Computed values

Calculations on a neutral O vacancy (site 1 of 2) in SrCaCr2O8 (space group I-4m2) (36-atom cell, from the pure elements) with r²SCAN yield a defect formation enthalpy ΔHf of 3.6 eV.
Calculations on a neutral missing gallium atom (site 4 of 5) in Al1 Ga5 In2 P8 (space group P3m1) (pure-element reservoirs, 48-atom supercell) with r²SCAN yield a defect formation enthalpy ΔHf of 4.7 eV.
Calculations on neutral antisite mercury on the rhodium sublattice in Hg2 Rh1 (space group P4/mmm) (24-atom supercell, Rh-rich conditions) with r²SCAN yield a defect formation enthalpy ΔHf of 1.1 eV.
With SevenNet-l3i5 (machine-learned potential), we obtain for neutral antisite silicon on the copper sublattice in Cu1 Si2 Zr1 (space group P4/nmm) (pure-element reservoirs, 32-atom supercell) a defect formation enthalpy ΔHf of 0.1 eV.
Calculations on a neutral Pt vacancy in VPt2Pd6 (space group Fmmm) (27-atom cell, from the pure elements) with PET-OMat-S (machine-learned potential) yield a defect formation enthalpy ΔHf of 1.4 eV.
Calculations on neutral antisite indium on the gold sublattice (site 1 of 3) in Al3 Au4 Ca2 In1 (space group P4̄m2) (pure-element reservoirs, 30-atom supercell) with PET-OMat-S (machine-learned potential) yield a defect formation enthalpy ΔHf of 1.1 eV.
With r²SCAN, we obtain for a neutral Y-on-Cu antisite in YNiCu (space group Pmma) (24-atom cell, from the pure elements) a defect formation enthalpy ΔHf of 1.5 eV.
Calculations on a neutral F interstitial in TlPdF3 (space group Pm-3m) (40-atom cell, from the pure elements) with PBEsol (remark: doubtful) yield a defect formation enthalpy ΔHf of -0.8 eV.
With r2SCAN+SOC, we obtain for a neutral missing zinc atom (site 1 of 3) in La1 Zn4 (space group Cmcm) (30-atom supercell, Zn-rich conditions) (remark: doubtful: it includes the strain energy of another functional's geometry) a defect formation enthalpy ΔHf of 1.4 eV.
With r²SCAN, we obtain for the neutral rubidium self-interstitial in O4 Pt1 Rb3 (space group I4/mmm) (pure-element reservoirs, 32-atom supercell) a defect formation enthalpy ΔHf of 0.1 eV.
Calculations on a neutral N interstitial in Y3Sc5N8 (space group Cm) (32-atom cell, from the pure elements) with PBEsol yield a defect formation enthalpy ΔHf of 2.3 eV.
Calculations on a neutral missing rhodium atom (14-fold site) in Rh2 Ta1 (space group P6₃/mmc) (36-atom supercell, Rh-rich conditions) with optPBE-vdW (remark: doubtful: it includes the strain energy of another functional's geometry) yield a defect formation enthalpy ΔHf of 1.9 eV.
Calculations on a neutral missing titanium atom (next to 4 Cu, 4 Ti and 4 Zn) in Cu1 Ti3 Zn2 (space group P4/mmm) (pure-element reservoirs, 24-atom supercell) with optPBE-vdW (remark: doubtful: it includes the strain energy of another functional's geometry) yield a defect formation enthalpy ΔHf of 1.8 eV.
Calculations on a neutral Ti-on-Ni antisite (site 4 of 4) in Ti5Ni5Ge6 (space group Pm) (32-atom cell, from the pure elements) with BEEF-vdW (remark: doubtful: it includes the strain energy of another functional's geometry) yield a defect formation enthalpy ΔHf of -0.3 eV.
Calculations on a neutral missing nickel atom (next to 6 Cu, 2 Ga and 4 Ni) in Cu2 Ga1 Ni3 (space group Cmmm) (pure-element reservoirs, 36-atom supercell) with HSE06 (remark: doubtful: it includes the strain energy of another functional's geometry) yield a defect formation enthalpy ΔHf of 1.0 eV.
Calculations on a neutral missing lead atom (site 2 of 3) in Pb3 Se1 Sn2 Te4 (space group Cm) (pure-element reservoirs, 30-atom supercell) with r²SCAN yield a defect formation enthalpy ΔHf of 1.6 eV.
With r²SCAN, we obtain for a neutral missing sulfur atom (3-fold site) in Ca1 Cd2 Cs2 S4 (space group C2/m) (pure-element reservoirs, 36-atom supercell) a defect formation enthalpy ΔHf of 2.7 eV.
With r2SCAN+D3(BJ)-ATM, we obtain for the neutral carbon self-interstitial in C1 Hf2 N1 (space group R3m) (pure-element reservoirs, 28-atom supercell) a defect formation enthalpy ΔHf of 1.1 eV.
Calculations on the neutral arsenic self-interstitial in Al1 As1 In1 Sb1 (space group R3m) (pure-element reservoirs, 28-atom supercell) with optB88-vdW (remark: doubtful: it includes the strain energy of another functional's geometry) yield a defect formation enthalpy ΔHf of 2.9 eV.
Calculations on a neutral missing aluminum atom (site 2 of 3) in Al4 Ir1 Pt3 Y2 (space group P4̄m2) (pure-element reservoirs, 40-atom supercell) with r²SCAN yield a defect formation enthalpy ΔHf of 2.4 eV.
With PBEsol, we obtain for the neutral tellurium self-interstitial in Cs1 Lu1 Te2 (space group R3̄m) (pure-element reservoirs, 28-atom supercell) a defect formation enthalpy ΔHf of 1.6 eV.
Calculations on neutral antisite antimony on the gold sublattice in Au4 Sb1 Sr1 (space group F4̄3m) (pure-element reservoirs, 24-atom supercell) with OFR2 (remark: doubtful: it includes the strain energy of another functional's geometry) yield a defect formation enthalpy ΔHf of 0.3 eV.
Calculations on a neutral missing sodium atom (site 3 of 4) in Mg1 Na4 Se6 Si2 (space group C2) (pure-element reservoirs, 26-atom supercell) with PBEsol yield a defect formation enthalpy ΔHf of 2.8 eV.
With r²SCAN, we obtain for the neutral fluorine interstitial in Al1 In5 N3 P3 (space group P3m1) (pure-element reservoirs, 36-atom supercell) a defect formation enthalpy ΔHf of -2.0 eV.
With PBEsol, we obtain for a neutral Rh-on-P antisite in BaRh2P2 (space group I4/mmm) (25-atom cell, from the pure elements) a defect formation enthalpy ΔHf of 1.5 eV.
Calculations on a neutral missing strontium atom (site 2 of 2) in Cu2 O8 Sr5 (space group I4/mmm) (pure-element reservoirs, 45-atom supercell) with r²SCAN yield a defect formation enthalpy ΔHf of 7.9 eV.
With SevenNet-0 (machine-learned potential), we obtain for a neutral Au-on-Ag antisite in Au5Ag2 (space group P-1) (28-atom cell, Ag-rich) a defect formation enthalpy ΔHf of 0.2 eV.
Calculations on a neutral Si vacancy in BaSi (space group Pnma) (32-atom cell, Si-rich) with LDA (remark: doubtful: it includes the strain energy of another functional's geometry) yield a defect formation enthalpy ΔHf of 1.8 eV.
Calculations on neutral antisite iron on the chromium sublattice in Cr3 Fe1 Mn2 O8 (space group R3̄m) (pure-element reservoirs, 28-atom supercell) with PBEsol yield a defect formation enthalpy ΔHf of 1.7 eV.
With PET-MAD-S 1.6 (machine-learned potential), we obtain for neutral antisite nitrogen on the phosphorus sublattice in As1 Ga4 N2 P1 (space group Cm) (pure-element reservoirs, 32-atom supercell) a defect formation enthalpy ΔHf of -0.1 eV.
With HSE06, we obtain for neutral antisite magnesium on the antimony sublattice (5-fold site) in La2 Mg1 Ni4 Sb3 (space group P4̄m2) (pure-element reservoirs, 30-atom supercell) (remark: doubtful: it includes the strain energy of another functional's geometry) a defect formation enthalpy ΔHf of 2.3 eV.
Calculations on the neutral sulfur self-interstitial in S3 Sc2 Zr1 (space group P6₃/mmc) (pure-element reservoirs, 36-atom supercell) with PET-OMat-S (machine-learned potential) yield a defect formation enthalpy ΔHf of 1.5 eV.